Computed values

With HSE06+D3(BJ), we obtain for an O vacancy near the a-HfO₂/monolayer-MoS₂ interface (6.1 Å into the amorphous HfO2 from interface 2, at a site bonded to 3 Hf) (remark: one site in one model; this method missed its lab check) an a_iso (177Hf, atom with the most spin, q = +1) of 659.5 MHz.